First-principles data

Task: estimate the DFT (PBEsol) result for Ge$_2$InRh$_2$ (space group No. 164).
Answer: K$_0$ 142 GPa

Q: What does the study of adsorption in HSE06+D4 (starting from r2SCAN's structures) give for a (100)-oriented AsBaHfScSe$_3$ surface (space group No. 62)?
A: The HSE06-D4 adsorption energy of CO is -0.74 eV.

Q: What does the study of a defect (r2SCAN+rVV10, against HSE06's band edges) give for a hydrogen interstitial defect (H$_{i}$) in As$_2$GeSb$_2$Si (space group No. 55)?
A: The energy of formation of the defect with the Fermi energy at the gap centre, in the growth limit that favours it is 1.55 eV.

Task: estimate the r2SCAN+rVV10 result for Zr8O8TeSe3S4 (space group P4mm).
Answer: ρ$_{calc}$ 5.92 g/cm^3, signed distance to the hull of all other phases (positive above) 14 meV per atom and cohesive energy 6.62 eV/atom